DFT results

gaseous RhO⁻, triplet, anion of: rhodium monoxide; ωB97X-D3(BJ); Rh-O distance 1.702 Å
the product complex of the gas-phase ligand exchange Rh(C2H4)2(acac) + Al(CH3)3 → Rh(C2H4)2(CH3) + Al(acac)(CH3)2, singlet; acac: acetylacetonate; ωB97X-D3(BJ); Rh-O distance (bond that the reaction breaks) 2.38 Å; Rh-O Mayer bond order (bond that the reaction breaks) 0.08; Al-C distance (bond that the reaction breaks) 4.36 Å; Al-C Mayer bond order (bond that the reaction breaks) 0.00; Rh-C distance (bond that the reaction forms) 2.01 Å; Rh-C Mayer bond order (bond that the reaction forms) 1.06
product complex of the gas-phase silylation Rh(acac)3 + SiH4 → Rh(SiH3)(acac)2 + Hacac, singlet; Hacac: acetylacetone (enol), acac: acetylacetonate; ωB97X-D3(BJ); Rh-O distance (bond that the reaction breaks) 4.98 Å; Rh-O Mayer bond order (bond that the reaction breaks) 0.00; H-Si distance (bond that the reaction breaks) 4.06 Å; H-Si Mayer bond order (bond that the reaction breaks) 0.00; Rh-Si distance (bond that the reaction forms) 2.25 Å; Rh-Si Mayer bond order (bond that the reaction forms) 1.12
RhH(CO)4 + CH3OH → Rh(CH3O)(CO)4 + H2 (gas-phase protonolysis); ωB97X-D3(BJ); Rh-O distance (new bond in the first product) 2.01 Å; Rh-O Mayer bond order (new bond in the first product) 0.80; Hirshfeld charge on the Rh in the first product 0.27 e; H-H distance (new bond in the second product) 0.76 Å; H-H Mayer bond order (new bond in the second product) 1.00
the gas-phase protolysis Rh(acac)(cod) + HCOOH → Rh(HCOO)(cod) + Hacac, Hacac: acetylacetone (enol), acac: acetylacetonate, cod: 1,5-cyclooctadiene; ωB97X-D3(BJ); Rh-O distance (reacting bond in the first reactant) 2.05 Å; Rh-O Mayer bond order (reacting bond in the first reactant) 0.70; Hirshfeld charge on the Rh in the first reactant 0.34 e; H-O distance (reacting bond in the second reactant) 0.97 Å; H-O Mayer bond order (reacting bond in the second reactant) 0.95
gaseous Rh(thd)(cod), cod: 1,5-cyclooctadiene, thd: 2,2,6,6-tetramethyl-3,5-heptanedionato; PBE0-D3(BJ); Rh-O distance (centre to ligand) 2.032 Å; shortest Rh-C distance (centre to ligand) 2.087 Å; longest Rh-C distance (centre to ligand) 2.103 Å; intrinsic atomic orbital charge on the central Rh 0.67 e; Bader charge on the central Rh 0.70 e
gaseous Rh(thd), name: (2,2,6,6-tetramethyl-3,5-heptanedionato)rhodium; ωB97X-D3(BJ) (remark: a ground state's spin is unsure); Rh-O distance (center to ligand) 1.983 Å; O-Rh-O angle 97 degrees